DFT results

* 3C-CSi (space group #216), Mn interstitial (Mnᵢ), defect charge of +1: DFT-HSE06 Mn self-force constant (same in all directions) 38.2 eV/Å²
* GaInO₄Zn (space group #160), Mn dopant on a Zn site (MnZn), ordered structure, charge state +1, 4 unpaired electrons: DFT-HSE06 (remark: its small supercell probably lowers the symmetry) smallest eigenvalue of the on-site force-constant matrix of Mn 14.2 eV/Å², intermediate principal value of the onsite force-constant tensor Φ_ii of the manganese atom 14.4 eV/Å², maximum principal value of the onsite force-constant tensor Φ_ii of the manganese atom 21.8 eV/Å²